Simulation summary

With PBEsol, we obtain for a (010)-oriented surface of In₃GaNAs₃ (Cm) (8.1 Å film) a CBM depth below vacuum of 4.4 eV.

Calculations on a (112̄0)-oriented surface of Al₄PAs₃ (P3m1) (9.9 Å film) with PBEsol yield a CBM depth below vacuum of 4.0 eV.

Calculations on the (010) surface of BaAgSbSe3 (P21/m) (8.5 Å film) with HISS+SOC yield a CBM depth below vacuum of 3.1 eV.

With HSE06, we obtain for the (11-20) surface of MgZn3S3Se (P3m1) (7.8 Å film) a CBM depth below vacuum of 3.1 eV.